First-principles data

InGaZnO4 with an amorphous structure, In atom (bonded to 6 O; to 5 O without the defect; 3.80 Å from the defect) at interstitial H (charge -1; as H on metal; nearest metals Ga at 1.6 Å, Zn at 1.8 Å, Zn at 2.9 Å, Ga at 3.1 Å and Zn at 3.5 Å) | LAK on r2SCAN geometries (remark: such values missed their lab check, which had only other elements; a learned potential made the glass; usually not the lowest form at this charge; includes a lasting rearrangement of the glass) | C_Q(¹¹⁵In) 175 MHz